Calculations on orthorhombic ScAuGe (Pnma, orthorhombic) with r2SCAN+D4 yield an E_f of -0.77 eV per atom.
Calculations on BaGdYSiTe2 (P3m1) with r²SCAN yield an E_f of -1.48 eV per atom.
With r2SCAN+rVV10, we obtain for monoclinic Sn₃S₄ (C2/m, monoclinic) a cell volume per atom of 24.2 Å³ per atom.
With r²SCAN, we obtain for tetragonal W₅Si₂ (P4/mbm, tetragonal) a total magnetic moment per atom of 0.00 μB per atom.
Calculations on Sc2SiTe5 (C2/m) with r2SCAN+rVV10 yield a total magnetic moment per atom of 0.00 μB per atom.
Calculations on Sc2MgFeRh2 (P-3m1) (double counting: fixed, bands: r2scan, kelvin: 600) with r2SCAN+DMFT at 600 K with a fixed double counting, paramagnetic yield a gap in the paramagnetic DMFT spectral function of 0.0 eV, a mass enhancement m*/m from DFT+DMFT of 1.48, a DMFT electronic specific heat coefficient per formula unit of 13.6 mJ/(mol K²), a maximum single-axis long-lived local moment of the paramagnetic phase from DMFT of 0.66 μ_B and a max. local √⟨m_z²⟩ (DMFT) of 1.70 μ_B.
Calculations on orthorhombic GeRu₂O₆ (Pbcn, orthorhombic) with r²SCAN yield a computed minimum vertical gap between the valence and conduction bands of 0.38 eV.
With r²SCAN, we obtain for the (112) surface of HfMnAs (Pnma) an E_vac − EF of 3.98 eV.
Calculations on rhombohedral Y₂Fe₅Co₁₂ (R3̄m, rhombohedral) with r²SCAN yield a volumetric mass density of 7.87 g/cm^3, a formation energy with respect to competing phases of 87 meV/atom, an E_coh per atom of 4.72 eV per atom and a DOS at EF of 0.79 per eV per atom.
With r2SCAN+U, we obtain for orthorhombic MnCrSiO₄ (Pnma, orthorhombic) an E_f of -2.41 eV per atom.
Calculations on tetragonal FeCoAl₂ (I4/mmm, tetragonal) with r²SCAN yield an E_f of -0.37 eV per atom.
With r²SCAN, we obtain for monoclinic MgSi₅ (P2₁/m, monoclinic) an E_f of 0.01 eV per atom.